Calculated properties

Task: estimate the r2SCAN on HSE06 geometries result for the F-Y pair (F_{O}–Y_{Zr}) in monoclinic ZrO2 (P21/c, No. 14) (charge +1, spin 1/2, on the O site with 3 Zr at a mean 2.09 Å, about C1 symmetry, nucleus: Zr with 7 O at 2.06 to 2.27 Å, 4.3 Å from the atom with the most spin) (remark: the isotropic part is numerically unsure by about 3 MHz; the isotropic part lacks core polarization; in a test radical the isotropic part was over 25% off the all-electron value).
Answer: ⁹¹Zr Fermi contact term A_iso -1.55 MHz